1. Zr3N2 [R3m]: PBEsol formation enthalpy -1.5 eV atom⁻¹
2. Sn3S2Se4, neutral Sn monovacancy (next to 1 S and 5 Se) in a sheet, 27-atom cell, chemical potentials of the pure elements: LAK (remark: doubtful: it includes the strain energy of another functional's geometry) E_f 2.8 eV
3. Pt3Zn2, (0001) film, about 11 Å thick ({111} on the underlying cubic axes): SCAN+rVV10 WF 5.3 eV
4. CsHSe [P21/m, no. 11]: MACE-MPA-0 (machine-learned potential) formation enthalpy -0.8 eV atom⁻¹; vs experiment: CsHSe (Pm-3m): formation enthalpy -36.7 kcal/mol (298 K)
5. Ge3Te4, thin film exposing the (001) face, thickness ~12 Å, Se replacing the outermost Te atoms: r2SCAN WF 5.2 eV
6. HfMoAs [P-62m], (10-10) surface, 18.3 Å film: WC density of electronic states g(E) within roughly 0.2 eV on either side of the Fermi level 0.535 states/eV per atom
7. Mg4ZnSe5 [R3m]: LDA calculated band gap 1.9 eV
8. YIrBi [P31m, no. 157], neutral Ir monovacancy (next to 3 Bi and 6 Y), simulation box of 27 atoms: r²SCAN+D3(BJ) density of electronic states g(E) within roughly 0.4 eV on either side of the Fermi level 0.420 states/eV per atom
9. Nb4CuGaC2 [P-6m2, no. 187]: HSE12s calculated band gap 0.0 eV
10. Ag2RuBr6, free-standing 2D crystal: HSE06 calculated largest spacing between adjacent energy levels near the Fermi level 1.260 eV, maximum atom-resolved spin moment 1.428 μ_B
11. LaTaO4 [I41/a, no. 88]: rSCAN (remark: doubtful: it includes the strain energy of another functional's geometry) formation enthalpy -3.6 eV atom⁻¹
12. (110) Ti2CoZn surface [P4/mmm, no. 123], 6.3-Å-thick slab: PBEsol γ_surf 2.0 J/m2
13. Cu3SbSe4 [Pmn21, no. 31]: PBEsol density of electronic states g(E) within roughly 0.4 eV on either side of the Fermi level 0.425 states/eV per atom
14. La3SnSb2 [Immm], (100) surface, 9.0 Å film: LDA (remark: doubtful: it includes the strain energy of another functional's geometry) γ_surf 1.0 J/m2
15. MnGaGe [P4/nmm], Re substituting for Ge, 1 in 8: r2SCAN density of electronic states g(E) within roughly 0.4 eV on either side of the Fermi level 0.439 states/eV per atom, spin polarization near the Fermi level -19.47 %, cell spin magnetic moment 24.81 μ_B, maximum atom-resolved spin moment 3.483 μ_B
16. Ca2Ir2In, thin film exposing the (100) face, film thickness ~10 Å, plane indexed on the ordered lattice: WC density of electronic states g(E) within roughly 0.2 eV on either side of the Fermi level 0.511 states/eV per atom
17. Ag2Zn5Al [I4/mmm]: r2SCAN cell parameter a 5.547 Å, length of lattice vector c 7.848 Å
18. Y3Ag2Al7 [R-3m], Zr substituting for Y (20-fold site), 16.7% Zr: r2SCAN density of electronic states g(E) within roughly 0.4 eV on either side of the Fermi level 0.329 states/eV per atom
19. BaNi3Zn2 [P6/mmm, no. 191], neutral Ne interstitial, 36-atom cell, chemical potentials of the pure elements: PBEsol E_f 2.1 eV
20. Hf2Ti4In2C [I4/mmm, no. 139], neutral In-on-Ti antisite, 36-atom cell, chemical potentials of the pure elements: r2SCAN E_f 1.1 eV
21. (110) NiAl5 surface [P4/mmm, no. 123], 9.9-Å-thick slab: HSE06 WF 4.4 eV
22. MgAl2Se4 [P-42m, no. 111]: r²SCAN+D4 calculated largest spacing between adjacent energy levels near the Fermi level 2.667 eV, calculated HOMO-LUMO energy gap ΔE_HL 2.667 eV
23. LuAlSi [Cmcm], (100) surface, 7.9 Å film: HISS+SOC WF 3.8 eV
24. Nb6WPt [I4/mmm]: r²SCAN+SOC (remark: doubtful: it includes the strain energy of another functional's geometry) formation enthalpy -0.2 eV atom⁻¹